LDA predicts that an iridium atom occupying a platinum lattice site in NiPt in R-3m (1 of 16 replaced) has a density of states within about 0.4 eV of the Fermi energy of 1.462 states/eV per atom, a spin polarization near the Fermi level of -38.49 % and a largest atomic spin magnetic moment of 0.714 Bohr magnetons.
PBE+D3(BJ) predicts that Cl<sub>6</sub>PbSi in P312 has a length of lattice vector a of 6.781 Å, a cell parameter along the c axis of 5.946 Å, a ρ<sub>calc</sub> of 3.142 g/cm^3, a mean nearest-neighbor separation of 2.317 Å and an average bond length from Si to its 6 closest atoms of 2.236 Å.
PBE predicts that a neutral carbon vacancy defect (next to 6 Ta) in C<sub>5</sub>Ta<sub>4</sub>Zr in C2/m (cell size N<sub>atoms</sub> = 30) has a density of states within about 0.4 eV of the Fermi energy of 0.306 states/eV per atom.
r2SCAN predicts that Pb2HfTiO6 in Pmm2 (remark: doubtful: it includes the strain energy of another functional's geometry) has an enthalpy of formation of -2.7 eV per atom.
LDA predicts that a germanium atom occupying an aluminum lattice site (next to 9 Al and 3 Mo) in Al<sub>5</sub>Mo in P-1 (1 of 30 replaced) has a density of states within about 0.4 eV of the Fermi energy of 0.280 states/eV per atom.
PBEsol predicts that B<sub>2</sub>Co<sub>2</sub>La in I4/mmm has a length of lattice vector a of 3.565 Å, a cell parameter along the c axis of 10.13 Å, a ρ<sub>calc</sub> of 7.183 g/cm^3, a mean nearest-neighbor separation of 2.187 Å and a shortest interatomic contact of 1.977 Å. In the lab, it shows a = 3.61, c = 10.2 Å (ThCr2Si2 type, polycrystal, powder X-ray diffraction).
PBE gives Ga3BP4 in R3m a length of lattice vector a of 3.732 Å and a cell parameter along the c axis of 36.86 Å.
PBEsol predicts that the (10-10) facet of MoN in P6<sub>3</sub>/mmc (film thickness 4.9 Å) has a mean nearest-neighbor separation of 2.069 Å, a geometric slab thickness excluding atomic radii of 3.782 Å and a shortest interatomic contact of 2.066 Å.
PBEsol gives FeNi<sub>2</sub>Pd<sub>2</sub>Pt in C2 a density of states within about 0.2 eV of the Fermi energy of 0.997 states/eV per atom, a spin polarization near the Fermi level of -60.17 % and a largest atomic spin magnetic moment of 3.068 Bohr magnetons.
r2SCAN predicts that an indium atom occupying a germanium lattice site (next to 3 Ge and 1 Si) in Ge<sub>2</sub>Si<sub>3</sub> in C2/m (1 of 12 replaced) has a theoretical gap between the highest occupied and lowest unoccupied levels of 0.000 eV.
rev-vdW-DF2 gives a two-dimensional structure of MoO<sub>6</sub>W in Pmc2<sub>1</sub> (1L nanosheet) (remark: doubtful) a CBM depth below vacuum of 7.8 eV.
WC gives the (100) facet of rutile O<sub>2</sub>Ti (film thickness 9.3 Å) (remark: doubtful: it includes the strain energy of another functional's geometry) a γ<sub>surf</sub> of 0.9 J/m^2. Experiment gives O2Ti (rutile, P42/mnm) a mean surface energy of 2.2 J/m² (anhydrous surface).
PBE predicts that NTa in P6<sub>3</sub>/mmc has a length of lattice vector a of 2.936 Å and a cell parameter along the c axis of 11.73 Å.
PBE+D3(BJ) predicts that Bi<sub>2</sub>Sb<sub>2</sub>Se<sub>3</sub>Te<sub>3</sub> in C2/m has an enthalpy of formation of -0.3 eV per atom.
PBE predicts that CrO<sub>12</sub>Te<sub>2</sub>W in Pmm2 (remark: doubtful) has a ρ<sub>calc</sub> of 5.204 g/cm^3, a mean nearest-neighbor separation of 1.830 Å, a length of lattice vector a of 5.309 Å, a cell parameter along the b axis of 10.59 Å, a cell parameter along the c axis of 3.877 Å and an average bond length from W to its 5 closest atoms of 1.880 Å.
r2SCAN gives a film with its surfaces parallel to the (001) planes of NiSi (approximately 9 Å thick, with Pt on the outermost Ni sites) a density of states within about 0.2 eV of the Fermi energy of 0.292 states/eV per atom.